Ti4PN2 (Cmcm)
functional: r2SCAN meta-GGA
lowest plasmon: 20.11 eV